Simulation summary

palladium gold telluride (Pd6Au5Te) (Immm) / r2SCAN / interband contribution to ε_2 at 3 eV 10 / interband contribution to ε_2 at 5 eV 6.1
Ca3Au7Si4 (C2/m) / r2SCAN / interband contribution to ε_2 at 3 eV 14 / interband contribution to ε_2 at 5 eV 6.1
Sr-Rh-Pd-Ga compound SrRhPd2Ga4 (R-3m) / r2SCAN / interband contribution to ε_2 at 3 eV 7.8 / interband contribution to ε_2 at 5 eV 6.9
barium platinum aluminum phosphide (Ba2Pt6AlP) (R-3m) / r2SCAN / interband contribution to ε_2 at 0.5 eV 64 / interband contribution to ε_2 at 0.75 eV 44 / interband contribution to ε_2 at 1 eV 23 / interband contribution to ε_2 at 1.25 eV 18 / interband contribution to ε_2 at 1.5 eV 14 / interband contribution to ε_2 at 2 eV 16
TbMg (Pm-3m) / r2SCAN / interband contribution to ε_2 at 3 eV 9.3 / interband contribution to ε_2 at 5 eV 4.7
Ga-Al-Sn compound Ga2Al2Sn (P4/mbm) / r2SCAN / interband contribution to ε_2 at 0.5 eV 222 / interband contribution to ε_2 at 0.75 eV 157 / interband contribution to ε_2 at 1 eV 110 / interband contribution to ε_2 at 1.25 eV 65 / interband contribution to ε_2 at 1.5 eV 45 / interband contribution to ε_2 at 2 eV 18
Ti3CSbN (P-3m1) / r2SCAN / interband contribution to ε_2 at 0.5 eV 72 / interband contribution to ε_2 at 0.75 eV 53 / interband contribution to ε_2 at 1 eV 40 / interband contribution to ε_2 at 1.25 eV 35 / interband contribution to ε_2 at 1.5 eV 25 / interband contribution to ε_2 at 2 eV 13
Mg3Pd7As4 (C2/m) / r2SCAN / interband contribution to ε_2 at 3 eV 10 / interband contribution to ε_2 at 5 eV 7.7